Simulation summary

DFT-r2SCAN run on Ta3Nb2Ru(310) slab (space group C2/m) finished: work function φ = 4.57 eV
DFT-r2SCAN run on Zr5Ga6 (space group Cmmm) finished: average formation energy E_f for a vacancy set = 2.11 eV